formula	symmetry	functional	remark	ΔEf [eV/atom]
BaSr2V3O9	P-3m1	hybrid DFT (HSE06)	doubtful: it includes the strain energy of another functional's geometry	-2.7
SrHg2InBi	C2/m	r2SCAN+rVV10	doubtful: it includes the strain energy of another functional's geometry	-0.4